Within r2SCAN, amorphous Hf–Y–Al–O (19.8 at.% Hf, 14.1 at.% Y, 2.2 at.% Al and 64 at.% O) (remark: a learned potential made the glass) is found to have a static relative permittivity of 18.016.
Within r2SCAN, amorphous Ta–Sr–O (23.4 at.% Ta, 9.1 at.% Sr and 67.5 at.% O) (remark: a learned potential made the glass) is found to have a static relative permittivity of 18.308.
amorphous Ta57Ti30Al8La5 oxide was studied in r2SCAN (remark: a learned potential made the glass), where its static relative permittivity equals 19.900.
Within r2SCAN, amorphous Al–B–O–N (31.7 at.% Al, 12.3 at.% B, 35.8 at.% O and 20.1 at.% N) (remark: a learned potential made the glass) is found to have a static relative permittivity of 8.057.